At the r²SCAN with semicore states level, an In atom (bonded to 5 O at 2.06 to 2.27 Å) in non-crystalline InGaZnO4 formed by cooling at 270 kelvin per picosecond (melt-quench model no. 5, without defects) (remark: such values missed their lab check, which had only other elements; a learned potential made the glass) shows a ¹¹⁵In NQCC (C_Q) of -98 MHz.